| formula | system | method | remark | activation barrier from the adsorbed state [eV] | transition-state energy relative to the separated reactants [eV] |
|---|---|---|---|---|---|
| amorphous TiO2 with 4.1 OH per nm² | reaction EtOH → OEt* + H* (by O-H scission; EtOH = ethanol), 1.46 nm² cell | ωB97M-V//r2SCAN+rVV10 | r2SCAN+rVV10 missed its lab check on barriers; one patch of a glass that a learned potential made; the saddle may be that of another motion | 0.67 | -0.53 |